DFT (LDA) run on CdSnWO6 (P42nm), (100) surface, 9.7 Å film (remark: doubtful: it includes the strain energy of another functional's geometry) finished: surface energy = 1.14 J/m²
BEEF-vdW run on (101) CuRhHf₄ surface (P4/mmm, tetragonal), film thickness 12.2 Å (remark: doubtful: it includes the strain energy of another functional's geometry) finished: surface energy = 2.25 J/m²
DFT-r2SCAN run on (112̄0) Y₄LaSe₅ surface (R3̄m, rhombohedral), film thickness 4.0 Å finished: surface energy = 0.92 J/m²
DFT-PBEsol run on (112̄0) MoTaN surface (R3m, rhombohedral), film thickness 5.9 Å (remark: doubtful: the cell's symmetry or starting geometry may have kept it from a lower structure) finished: surface energy = 2.96 J/m²
DFT-HSE06 run on (101̄0) Al₃RhNb₂ surface (P6₃/mmc, hexagonal), film thickness 9.0 Å (remark: doubtful: it includes the strain energy of another functional's geometry) finished: surface energy = 1.97 J/m²
DFT-PBEsol run on (101̄0) ZnCd₅Se₆ surface (P31m, trigonal), film thickness 19.1 Å finished: surface energy = 0.31 J/m²
DFT-HSE06 run on (110) CoSnGe surface (F4̄3m, cubic), film thickness 18.7 Å (remark: doubtful: it includes the strain energy of another functional's geometry) finished: surface energy = 1.11 J/m²
DFT-r2SCAN run on (110) InPd₂Mg₃ surface (P4/mmm, tetragonal), film thickness 6.6 Å finished: surface energy = 1.01 J/m²
r2SCAN+rVV10 run on W4Ni9 (R-3m), (10-11) surface, 11.8 Å film (remark: doubtful: it includes the strain energy of another functional's geometry) finished: surface energy = 3.16 J/m²
DFT (LDA) run on (101̄1) Ga₂Pt₂Rh surface (P3̄m1, trigonal), film thickness 8.8 Å (remark: doubtful: it includes the strain energy of another functional's geometry) finished: surface energy = 1.72 J/m²
DFT-r2SCAN run on (100) Zn₄HgSTe₄ surface (Imm2, orthorhombic), film thickness 6.4 Å finished: surface energy = 0.32 J/m²
DFT-r2SCAN run on YIrSn (Pnma), (001) surface, 15.9 Å film finished: surface energy = 1.45 J/m²
DFT-HSE06 run on (110) Ni₄Pd surface (I4/m, tetragonal), film thickness 4.0 Å (remark: doubtful: it includes the strain energy of another functional's geometry) finished: surface energy = 1.71 J/m²
N12 run on (110) AlZnY₂ surface (P4/mmm, tetragonal), film thickness 7.5 Å (remark: doubtful: it includes the strain energy of another functional's geometry) finished: surface energy = 1.31 J/m²
DFT-PBEsol run on NaF3 (R-3m), (11-20) surface, 5.6 Å film finished: surface energy = 0.24 J/m²
DFT-PBEsol run on (010) LaAcS₄ surface (Cm, monoclinic), film thickness 10.3 Å finished: surface energy = 0.60 J/m²
N12 run on (010) ZrSc₅Sb₆ surface (C2/m, monoclinic), film thickness 18.4 Å (remark: doubtful: it includes the strain energy of another functional's geometry) finished: surface energy = 1.04 J/m²
r2SCAN+rVV10 run on (110) FeFr₃F₆ surface (Fm3̄m, cubic), film thickness 13.5 Å finished: surface energy = 0.29 J/m²
DFT-r2SCAN run on Nb3AsP2 (Fdd2), (010) surface, 10.7 Å film finished: surface energy = 2.04 J/m²
DFT-r2SCAN run on (100) SnAuPd₄ surface (C2/m, monoclinic), film thickness 4.2 Å finished: surface energy = 1.54 J/m²
DFT-PBEsol run on (001) PtNbGe surface (Pnma, orthorhombic), film thickness 7.5 Å finished: surface energy = 2.05 J/m²
DFT-r2SCAN run on (112̄0) WCoP₂ surface (P6₃/mmc, hexagonal), film thickness 4.9 Å finished: surface energy = 2.28 J/m²
DFT-PBEsol run on Fe6CoPt2Ni (P4mm), (110) surface, 7.7 Å film finished: surface energy = 2.58 J/m²
r2SCAN+rVV10 run on CsInVCl6 (P312), (11-20) surface, 13.0 Å film (remark: not the ground state) finished: surface energy = 0.34 J/m²